DFT results

- (2×1) Si(100) with Br on every dimer atom, one each, etch step (*Si)2(*SiBr)SiBr + H(g) → Si-H-Si, with the radical bridging the two atoms whose bond has parted (H• breaking the Si-Si dimer bond), 1.18 nm² cell: HSE06-D3(BJ)//r2SCAN+rVV10 (remark: not checked against measurements) adsorption energy of the reactant in the initial state, negative when bound -0.03 eV
- amorphous InGaZnO4 quenched at 3 K/ps, In atom (bonded to 5 O and 1 H; to 5 O without the defect; 1.95 Å from the defect) at interstitial H (charge -1; as H on metal; nearest metals Zn at 1.7 Å, In at 2.0 Å, Ga at 2.4 Å, Zn at 3.0 Å and Ga at 3.1 Å): LAK on r2SCAN geometries (remark: such values missed their lab check, which had only other elements; a learned potential made the glass; usually not the lowest form at this charge; the sign means little, as η is near 1) C_Q(¹¹⁵In) 222 MHz